InCuPd2 (space group No. 139) | r²SCAN | E_f -0.4 eV atom⁻¹
Ba3Te2O9 (space group No. 194) | r²SCAN | E_f -2.1 eV atom⁻¹